Simulation summary

hybrid DFT (HSE06) run on rhombohedral Nb3Mo3SnGe [#146] finished: density of states within about 0.4 eV of the Fermi level = 0.330 states/eV per atom
DFT (r2SCAN) run on orthorhombic ordered W0.5Mo0.5Ru2Ir [#38], Va_Ir⁰, periodic cell with 32 atoms finished: density of states within about 0.4 eV of the Fermi level = 0.735 states/eV per atom
WC run on hexagonal Ru9Ir [#187] (remark: doubtful: the average over energy may be far from the value at the Fermi level itself, and can even change the other way) finished: density of states within about 0.4 eV of the Fermi level = 0.835 states/eV per atom
vdW-DF3-opt2 run on tetragonal LaPd6Bi [#123], Au_Pd (next to 4 La and 8 Pd), site fraction 1/24 finished: density of states within about 0.4 eV of the Fermi level = 0.364 states/eV per atom
DFT-LDA run on monoclinic In4Se3S2 [#12], Sb_Se (5-fold site), 16.7% Sb substitution finished: density of states within about 0.4 eV of the Fermi level = 0.236 states/eV per atom
hybrid DFT (HSE06) run on body-centered cubic Nb finished: density of states within about 0.4 eV of the Fermi level = 1.234 states/eV per atom
DFT (r2SCAN) run on NaCl-type InSe, Be_In, site fraction 1/16 finished: density of states within about 0.4 eV of the Fermi level = 0.382 states/eV per atom
DFT (PBEsol) run on monoclinic MgCuMn3O8 [#12] (remark: doubtful) finished: density of states within about 0.4 eV of the Fermi level = 0.303 states/eV per atom, spin polarisation near the Fermi level = 0.16 %, largest spin moment on one atom = 2.338 μB
HISS run on Nb4InGaC2 [P-6m2] finished: density of states within about 0.4 eV of the Fermi level = 0.325 states/eV per atom
DFT (r2SCAN) run on monoclinic Mn2FeCo5Ni12 [#6] finished: density of states within about 0.4 eV of the Fermi level = 0.777 states/eV per atom, spin polarisation near the Fermi level = -59.20 %, largest spin moment on one atom = 3.618 μB, energy of mixing from MnFe3Ni6 and MnCo3Ni6 in the P21/m structure = -3.885 meV/atom
r2SCAN+D3(BJ) run on Y5Au2Sb [I4/mcm] finished: density of states within about 0.4 eV of the Fermi level = 0.766 states/eV per atom
DFT-LDA run on monoclinic BaIn4Sb2 [#12], Sb_i⁰, periodic cell with 28 atoms finished: density of states within about 0.4 eV of the Fermi level = 0.363 states/eV per atom